DFT results

C4HCl2NO2 [P21/c] / r2SCAN+rVV10 shifted to the HSE06 gap / n∞ 1.82 / electronic dielectric constant 3.32 / n at 589 nm 1.89 / long-wavelength birefringence 0.462 / Δn(589 nm) 0.541 / Abbe's number 13
K4Mg2SnGe [Amm2] / r2SCAN shifted to the HSE06 gap / computed excess of the optical onset over the energy gap 0.46 eV / direct absorption edge (α = 10 μm⁻¹) 1.44 eV / α_dir(589 nm) 64 per μm / theoretical maximum power conversion efficiency of a 0.5 μm thick solar cell from direct absorption 4.9 %
orthorhombic BaCa₇Mg₅ [Imm2] / DFT (r2SCAN) (remark: metallic, and in good metals electrons carry most of the heat) / Pugh's ratio B/G 2.02 / longitudinal sound velocity vL 4.35 km s⁻¹ / speed of sound (transverse waves) 2.37 km s⁻¹ / average speed of sound 2.65 km s⁻¹ / Debye temperature θD 239 K / minimum lattice thermal conductivity 0.46 W m-1 K-1
tetragonal AgCuPdF₆ [P4₂nm] / r2SCAN+U / net magnetic moment μ 0.00 μB/atom
hexagonal Rh₂Al₅ [P6₃/mmc] / DFT (r2SCAN) / wavelength at the reflectance minimum 530 nm / reflectivity at the dip 48 %
W2CrIr9 [P4/mmm] / DFT (r2SCAN) / atomic volume 14.3 Å^3/atom
Ag2GaAlO4 [P-3m1] / DFT (r2SCAN) / per-atom electron population of the occupied Ag(4d) states 9.7 / mean energy of the filled silver 4d states measured from the valence band edge -3.30 eV / per-atom electron population of the occupied Ga(4s) states 0.5 / mean energy of the filled gallium 4s states measured from the valence band edge -6.49 eV / per-atom electron population of the occupied Ga(4p) states 0.7 / mean energy of the filled gallium 4p states measured from the valence band edge -4.51 eV
hexagonal Ac₃NpO₆Cl₃ [P6₃/m] / DFT (r2SCAN) / in-plane (ab) electron effective mass 17 m0 / conduction-band effective mass along c 1.8 m0